DFT results

- monoclinic CdLa₂O₆Sn [P2₁/c, monoclinic]: MACE-MPA-0+D3(BJ) (machine-learned potential) energy of formation -2.66 eV/atom
- CTa₂, (101̄0)-oriented film, with a thickness of about 8 Å: PBEsol lattice constant a 3.097 Å, lattice constant b 4.925 Å, mean distance to the nearest neighbour 2.137 Å, height between the outermost atoms 6.700 Å
- (0 1 0)-oriented orthorhombic Mo₂Ti surface [Fmmm, orthorhombic], 11.4 Å thick: PET-OMat-S (machine-learned potential) surface energy 2.36 J/m2
- (101̄0)-oriented trigonal AlGa₃In₂N₆ surface [P31m, trigonal], 14.8 Å thick: PBE+D3(BJ) ionization energy 5.43 eV